Calculated properties

monoclinic ZrO2 (P21/c), Mo on Zr's site, charge 0, spin 1, about C1 symmetry, nucleus: O with 1 Mo at 2.02 Å and 2 Zr at 2.07 to 2.17 Å, 2.02 Å from the atom with the most spin; hybrid DFT (HSE06); principal ¹⁷O hyperfine value (smallest in size): -0.45 MHz; principal ¹⁷O hyperfine value (middle in size): 2.56 MHz; principal ¹⁷O hyperfine value (largest in size): -6.39 MHz; core-polarization part of the isotropic ¹⁷O hyperfine coupling: 1.47 MHz